DFT results

crystal & space group & system & functional & remark & result \\
\hline
Mg2ScPd3 & P4/mmm & - & HSE12 & - & calculated band gap 0.00 eV \\
CuPtSn$_8$ & C222 & - & DFT (r2SCAN) & - & mean distance from Cu to its 8 nearest neighbours 2.780 Å \\
BaRhZn$_2$ & R3m & using the BaRhCu$_2$ cell parameters & SOGGA11 & - & density of states within about 0.2 eV of the Fermi level 0.493 states/eV per atom; mean Fermi velocity 4.320 10⁵ m/s \\
Zn4TeSe3 & P-43m & - & PET-MAD-S 1.6 (machine-learned potential) & - & shear modulus (Hill average) 28.47 GPa; Young's modulus (Hill average) 73.02 GPa; highest zone-centre vibration of the computed cell 203.4 cm⁻¹; energy of mixing from ZnTe and ZnSe in the F-43m structure 17.57 meV/atom; Poisson's ratio (Hill average) 0.282; longitudinal speed of sound in a polycrystal 4.177 km/s \\
HgMg$_2$Se$_4$Zn & I$\bar{4}$2m & - & DFT-PBEsol & - & volume 25.7 Å³/atom \\
GaInLi$_2$S$_4$ & I$\bar{4}$ & - & DFT (r2SCAN) & - & formation energy -1.18 eV/atom \\
Mo$_3$Nb$_2$Ti & Cmmm & - & DFT (r2SCAN) & without LO-TO splitting & highest zone-center phonon 267 cm-1 \\
IrLa$_6$O$_{12}$ & R$\bar{3}$ & +0.8% axial strain in the [0001] direction & r2SCANh & - & magnetic moment 0.16 μB/atom \\
A15 AuV$_3$ & - & - & DFT-PBEsol & - & density of states within about 0.2 eV of the Fermi level 1.750 states/eV per atom \\
PtSnZr & F$\bar{4}$3m & +3% axial strain in the [001] direction & BEEF-vdW & - & energy relative to the unstrained cell 7.748 meV/atom; uniaxial stress, positive in tension 3.698 GPa \\
CSn & P4$_2$/mnm & +1% axial strain along [001] at fixed cross-section & r2SCANh & - & calculated band gap 1.70 eV \\
AgAs2F12 & P-1 & - & r2SCAN+D3(BJ) & - & volume 13.0 Å³/atom \\
Ge$_2$Ni$_2$PdV & P4mm & - & DFT (r2SCAN) & without LO-TO splitting & highest zone-center phonon 291 cm-1 \\
AsGa$_3$InSb$_3$ & Pm & - & PET-MAD-S 1.6 (machine-learned potential) & - & bulk modulus 49 GPa \\
HfS$_3$Se$_3$Sn$_2$ & P3m1 & - & optB88-vdW & without LO-TO splitting & highest zone-center phonon 314 cm-1 \\
KAu2PSe4 & No. 23 & at 6 GPa & evGW0@r2SCAN & - & calculated smallest direct gap 0.811 eV \\
ZnSc2SnN4 & I-4 & - & DFT (r2SCAN) & - & calculated band gap 2.55 eV \\
Ag$_2$Cs$_2$SeTe & P4mm & - & vdW-DF & - & lowest optical phonon at the zone centre (negative if imaginary) 34.19 cm⁻¹ \\
Mg2Cu3S4Te & R3m & +3% uniaxial strain along [0001] & DFT (r2SCAN) & - & lattice constant a 3.808 Å; lattice constant c 50.66 Å; density 3.876 g/cm³; mean distance to the nearest neighbour 2.356 Å; shortest distance from Te to its first shell of neighbours 2.757 Å; longest distance from Te to its first shell of neighbours 2.976 Å \\
AsGa$_4$P$_3$ & P3m1 & (11$\bar{2}$0) in-plane biaxial strain of +1% & hybrid DFT (HSE06) & - & calculated smallest direct gap 1.785 eV \\
GeLi$_2$Se$_3$ & Cc & - & DFT (r2SCAN) & without LO-TO splitting & highest zone-center phonon 379 cm-1 \\
GaInSTe & P$\bar{3}$m1 & - & DFT (LDA) & - & bulk modulus 31 GPa \\
AgCuO$_4$Sr$_2$ & C2/m & - & TASK & - & calculated band gap 0.75 eV \\
BeZn2Te3 & P3m1 & at 1.5 GPa & HSEsol & without LO-TO splitting & highest zone-center phonon 493 cm-1 \\